Calculated properties

compound  symmetry  theory  result
TiCu$_{2}$Te$_{3}$  C2/m  r²SCAN+rVV10  width of the energy window where the principal components of Re ε differ in sign 0.00 eV; CIELAB chroma 0.0; L* colour parameter 71; CIELAB a* 0.00; colour coordinate b* 0.0; solar absorptance of a flat surface 58 %
SnCdSe  Cmme  r²SCAN+rVV10  width of the energy window where the principal components of Re ε differ in sign 0.00 eV; CIELAB chroma 3; L* colour parameter 83; CIELAB a* -2; colour coordinate b* -2; minimum plasma energy over polarizations 4.05 eV
Co$_{3}$Y$_{2}$  Cmce  r²SCAN+rVV10  width of the energy window where the principal components of Re ε differ in sign 0.00 eV; CIELAB chroma 2; L* colour parameter 77; CIELAB a* 0.00; colour coordinate b* -2; minimum plasma energy over polarizations 1.32 eV
Au$_{2}$Mg$_{4}$Ca  P4$_{2}$/mnm  r2SCAN meta-GGA  width of the energy window where the principal components of Re ε differ in sign 0.00 eV; CIELAB chroma 2.6; L* colour parameter 91; CIELAB a* -2; colour coordinate b* 2; minimum plasma energy over polarizations 4.55 eV
Cu$_{3}$Li$_{2}$  P$\bar{1}$  r2SCAN meta-GGA  width of the energy window where the principal components of Re ε differ in sign 0.00 eV; CIELAB chroma 6; L* colour parameter 86; CIELAB a* 2; colour coordinate b* 5; minimum plasma energy over polarizations 4.91 eV
Co$_{7}$Fe$_{9}$  Pm$\bar{3}$m  r2SCAN meta-GGA  width of the energy window where the principal components of Re ε differ in sign 0.00 eV; CIELAB chroma 2; L* colour parameter 77; CIELAB a* 2; colour coordinate b* 0.0; minimum plasma energy over polarizations 6.57 eV
Ag$_{2}$Mg$_{5}$  Ibam  r2SCAN meta-GGA  width of the energy window where the principal components of Re ε differ in sign 0.00 eV; CIELAB chroma 1; L* colour parameter 93; CIELAB a* -1; colour coordinate b* 1; minimum plasma energy over polarizations 6.45 eV
RuNiCaB$_{2}$  I$\bar{4}$m2  r2SCAN meta-GGA  width of the energy window where the principal components of Re ε differ in sign 0.00 eV; CIELAB chroma 8; L* colour parameter 72; CIELAB a* -1; colour coordinate b* 8; minimum plasma energy over polarizations 0.71 eV
Mg$_{15}$Sr$_{2}$Li$_{2}$  R$\bar{3}$m  r2SCAN meta-GGA  width of the energy window where the principal components of Re ε differ in sign 0.00 eV; CIELAB chroma 1; L* colour parameter 91.2; CIELAB a* -1; colour coordinate b* 0.0; minimum plasma energy over polarizations 3.74 eV
Sn$_{2}$NiY$_{3}$  Pnma  r²SCAN+rVV10  width of the energy window where the principal components of Re ε differ in sign 0.00 eV; CIELAB chroma 5; L* colour parameter 74; CIELAB a* -1; colour coordinate b* 5; minimum plasma energy over polarizations 1.19 eV
SnTe$_{2}$  P$\bar{3}$m1  r2SCAN meta-GGA  width of the energy window where the principal components of Re ε differ in sign 0.00 eV; CIELAB chroma 21; L* colour parameter 90; CIELAB a* -1; colour coordinate b* 21; minimum plasma energy over polarizations 6.06 eV
Mo$_{2}$VTi$_{2}$  R$\bar{3}$m  r²SCAN+rVV10  width of the energy window where the principal components of Re ε differ in sign 0.00 eV; CIELAB chroma 2; L* colour parameter 81; CIELAB a* -1; colour coordinate b* 2; minimum plasma energy over polarizations 4.36 eV
InSn2Te3  P-3m1  r2SCAN meta-GGA  width of the energy window where the principal components of Re ε differ in sign 0.00 eV; CIELAB chroma 8; L* colour parameter 87; CIELAB a* -4; colour coordinate b* 8; minimum plasma energy over polarizations 3.72 eV
Sr3Zn8  Immm  r2SCAN meta-GGA  width of the energy window where the principal components of Re ε differ in sign 0.00 eV; CIELAB chroma 5; L* colour parameter 88; CIELAB a* 1; colour coordinate b* 5; minimum plasma energy over polarizations 3.85 eV
Ti$_{4}$HfTe$_{10}$  C2/m  r²SCAN+rVV10  width of the energy window where the principal components of Re ε differ in sign 0.00 eV; CIELAB chroma 3; L* colour parameter 65; CIELAB a* 2; colour coordinate b* -3; minimum plasma energy over polarizations 1.69 eV
Mo2C  P-31m  r²SCAN+rVV10  width of the energy window where the principal components of Re ε differ in sign 0.00 eV; CIELAB chroma 1; L* colour parameter 79; CIELAB a* 0.00; colour coordinate b* 1; minimum plasma energy over polarizations 4.66 eV